Computed values

SrGeSi4 (No. 164) by r2SCAN => width of the hyperbolic range of photon energy 0.00 eV, chroma C* 3, lightness L* 71, redness a* 2, yellowness b* -3, share of sunlight that a flat surface absorbs 60 %
LaScTe2 (R-3m) by r2SCAN => width of the hyperbolic range of photon energy 0.00 eV, chroma C* 22, lightness L* 46, redness a* 20, yellowness b* -8, least plasma energy over polarisations 4.36 eV